Task: estimate the r2SCAN+U result for 4H-BaMnO3 (#194).
Answer: density 6.26 g/cm³ and energy relative to the most stable decomposition products 10 meV atom⁻¹
When BaMnO3 (β, hexagonal, P63/mmc) is measured, the density is 6.11 g/cm³ (X-ray density).

Task: estimate the HSE06 hybrid DFT result for LiGaO2 (#122).
Answer: theoretical smallest direct band-gap energy Eg,dir 5.11 eV
Experimentally, LiGaO2 (orthorhombic, Pna21) has a band gap of 5.6 eV.

Task: estimate the r2SCAN meta-GGA result for Ag2MgO2 (#2).
Answer: volume per atom 14 Å³/atom

Q: What does r2SCAN+U+rVV10 give for Ta2VO7 (#65) (remark: the magnetic order is undecided)?
A: The maximum atomic magnetic moment μ_max is 0.81 μ_B, the Js is 0.00 T and the min(E_non-FM) − EFM is 0.0 meV per magnetic atom.

Task: estimate the r2SCAN+U result for LiBa4MnW2O12 (#156).
Answer: formation energy from the elements -2.7 eV/atom

Task: estimate the r2SCAN+rVV10 result for NbSe3 (#11) (spin-paired calculation).
Answer: volume per atom 21 Å³/atom

Q: What does r2SCAN meta-GGA give for Ba3CaH7 (#63)?
A: The magnetic moment is 0.0 μB/atom.

Task: estimate the r2SCAN meta-GGA result for Dy2PdGeO6 (P42/mnm).
Answer: formation energy from the elements -2.4 eV/atom

Q: What does r2SCAN+U give for FeAlRh2O6 (#8)?
A: The volume per atom is 11 Å³/atom.

Task: estimate the r2SCAN+rVV10 result for YCr2As3 (#194).
Answer: theoretical VBM–CBM gap 0.0 eV

Task: estimate the r2SCAN meta-GGA result for MgTa2N4 (I-42d).
Answer: density 8.60 g/cm³, energy relative to the most stable decomposition products 28 meV atom⁻¹ and cohesive energy per atom 6.52 eV/atom

Task: estimate the HSE06 with spin-orbit coupling result for Cd3P2 (#148).
Answer: theoretical VBM–CBM gap 0.4 eV
Experiment gives Cd3P2 (P42/nmc) a band gap of 0.5 eV (bulk).

Q: What does HSE06 hybrid DFT give for β-Al2TiO5?
A: The formation energy from the elements is -3.2 eV/atom.
Experiment gives it a formation enthalpy of -2625.5 kJ/mol, or -3.4014 eV/atom (298 K).

Q: What does HSE06 with spin-orbit coupling give for MgAgGa3Sb4 (#215)?
A: The energy gap Eg from HSE06 with spin-orbit interaction is 0.00 eV and the signed inversion gap at the HSE06 level (positive if normal, negative if inverted) is -0.69 eV.

Task: estimate the r2SCAN meta-GGA result for the (311) face of MnTe2 (#227).
Answer: surface energy γ 0.4 J/m^2

Task: estimate the r2SCAN+rVV10 result for Mn2VS4 (Pnma).
Answer: density 3.56 g/cm³, energy relative to the most stable decomposition products 93 meV atom⁻¹, cohesive energy per atom 4.45 eV/atom and density of states at the Fermi level 0.28 per eV per atom

Q: What does r2SCAN+rVV10 give for CuZrSbO5 (#14)?
A: The density is 6.19 g/cm³, the energy relative to the most stable decomposition products is 42 meV atom⁻¹ and the cohesive energy per atom is 5.58 eV/atom.

Task: estimate the HSE06+D3 result for Mn2Te2Se (#12).
Answer: theoretical VBM–CBM gap 0.0 eV

Task: estimate the HSE06 hybrid DFT result for Ir(NO2)3 (#146).
Answer: theoretical smallest direct band-gap energy Eg,dir 4.29 eV

Q: What does r2SCAN meta-GGA give for Cr3Fe3BP2 (P-62m)?
A: The formation energy from the elements is -0.4 eV/atom.

Task: estimate the r2SCAN meta-GGA result for Sr7P2O4 (#139).
Answer: volume per atom 24 Å³/atom

Q: What does r2SCAN meta-GGA give for Cs2ZnOF2 (#63)?
A: The formation energy from the elements is -2.3 eV/atom.

Task: estimate the r2SCAN meta-GGA result for MoCrB4 (R3m).
Answer: compression modulus 304 GPa

Q: What does r2SCAN meta-GGA give for Ba2CaRuSb3 (P1)?
A: The formation energy from the elements is -1.0 eV/atom.